Crystal; Symmetry; System; Method; Remark; Result
MoReS₃Se; Cm; neutral S vacancy (V_S) (site 3 of 6), 24-atom supercell; HISS; -; density of states N(E) averaged over approximately E_F ± 0.4 eV 0.261 states/eV per atom
Ga4N2PAs; Cm; neutral As interstitial, 32-atom cell; HSE06; -; density of states N(E) averaged over approximately E_F ± 0.4 eV 0.133 states/eV per atom
HfZr₂Sc₃CoBi₂; Amm2; -; r²SCAN+rVV10; -; "density of states N(E) averaged over approximately E_F ± 0.4 eV 0.789 states/eV per atom; excess enthalpy over a mechanical mixture of Amm2 Hf₄Zr₂CoBi₂ and Amm2 Zr₂Sc₄CoBi₂ 44.46 meV atom⁻¹"
Ta-Nb compound Ta₃Nb₈; C2/m; -; SCAN+rVV10; -; density of states N(E) averaged over approximately E_F ± 0.4 eV 1.367 states/eV per atom
Ca₃Ta₃WN₇Cl; Cm; middle pair; HISS; -; density of states N(E) averaged over approximately E_F ± 0.4 eV 0.082 states/eV per atom
B2 iron monosilicide; -; Pb dopant on a Si site (Pb_Si), substitution level 1/16; HSE06; -; density of states N(E) averaged over approximately E_F ± 0.4 eV 0.085 states/eV per atom
In₅Ga₂As₂Sb₅; R3m; neutral In vacancy (V_In) (site 4 of 5), 42-atom supercell; r²SCAN+SOC; -; density of states N(E) averaged over approximately E_F ± 0.4 eV 0.195 states/eV per atom
Zr-Pt-Ga compound Zr₂PtGa₃; P6₃/mmc; neutral Ga-on-Pt antisite defect (Ga_Pt), 36-atom supercell; HSE06; -; density of states N(E) averaged over approximately E_F ± 0.4 eV 0.544 states/eV per atom
Ni₂AlB₂ (nickel aluminum boride); P2/m; -; SOGGA; -; density of states N(E) averaged over approximately E_F ± 0.4 eV 0.247 states/eV per atom
CaCuAsF; P4/nmm; -; r2SCAN; -; density of states N(E) averaged over approximately E_F ± 0.4 eV 0.375 states/eV per atom
cubic niobium monocarbide; -; W dopant on a Nb site (W_Nb), substitution level 1/16; AM05; -; density of states N(E) averaged over approximately E_F ± 0.4 eV 0.377 states/eV per atom
Ca-Pd-Sn compound CaPd₄Sn₂; I4/mcm; Li dopant on a Pd site (Li_Pd), substitution level 1/16; r²SCAN+D3(BJ)-ATM; -; density of states N(E) averaged over approximately E_F ± 0.4 eV 0.381 states/eV per atom
Sc₈Si (scandium silicide); I4/mmm; -; optB88-vdW; -; density of states N(E) averaged over approximately E_F ± 0.4 eV 1.626 states/eV per atom
Cr₅S₈ (chromium sulfide); C2/m; Se dopant on a S site (Se_S) (site 2 of 3), substitution level 1/16; r²SCAN+rVV10; not the ground state; "density of states N(E) averaged over approximately E_F ± 0.4 eV 0.281 states/eV per atom; spin polarisation of the electronic states near the Fermi level 93.75 %; total spin magnetic moment of the cell 28 Bohr magnetons; highest spin moment of any atom 2.969 Bohr magnetons"
Pd-Cu-In compound PdCu₄In; F4̄3m; Zn dopant on a Cu site (Zn_Cu), substitution level 1/16; HISS; -; density of states N(E) averaged over approximately E_F ± 0.4 eV 0.257 states/eV per atom
SrRu4Sb12; Im-3; -; r²SCAN+SOC; -; density of states N(E) averaged over approximately E_F ± 0.4 eV 0.602 states/eV per atom
ordered InAs₀.₄Sb₀.₆; C2/m; neutral O in an interstitial position (Oᵢ), 30-atom supercell; LDA; -; density of states N(E) averaged over approximately E_F ± 0.4 eV 0.452 states/eV per atom
A15 V₃Au; Pm3̄n; Ag dopant on a vanadium site (Ag_V), substitution level 1/24; PBEsol; -; density of states N(E) averaged over approximately E_F ± 0.4 eV 1.278 states/eV per atom
Pt-Ni compound Pt₇Ni₅; P2/m; -; PBEsol; doubtful: it relaxed to a cell whose proportions differ from the given one's by over 8%; "density of states N(E) averaged over approximately E_F ± 0.4 eV 1.502 states/eV per atom; spin polarisation of the electronic states near the Fermi level -33.39 %; highest spin moment of any atom 0.703 Bohr magnetons"
InB4N4P; R3m; -; MGGAC; -; density of states N(E) averaged over approximately E_F ± 0.4 eV 0.122 states/eV per atom
Sc4ZrCu; P4/mmm; -; mTASK; -; density of states N(E) averaged over approximately E_F ± 0.4 eV 0.960 states/eV per atom
Ag-Al compound Ag₃Al₅; P1; -; PBEsol; -; density of states N(E) averaged over approximately E_F ± 0.4 eV 0.286 states/eV per atom
ordered AuIn₀.₅Al₁.₅; P4̄m2; Ge dopant on an In site (Ge_In), substitution level 1/4; vdW-DF3-opt2; -; density of states N(E) averaged over approximately E_F ± 0.4 eV 0.295 states/eV per atom
La₅Sn₃Br (lanthanum tin bromide); P6₃/mcm; neutral Sn-on-Br antisite defect (Sn_Br), 36-atom supercell; HSE06; -; density of states N(E) averaged over approximately E_F ± 0.4 eV 0.636 states/eV per atom